MnPtO4 (space group I41md) by DFT-PBEsol => stabilization energy of the best altermagnetic state over the best non-altermagnetic state 26.3 meV per magnetic atom, average altermagnetic (AM) splitting of opposite-spin bands 0.097 eV, maximum altermagnetic spin splitting 0.95 eV, degree of spin polarisation of a current flowing in the best direction 51 %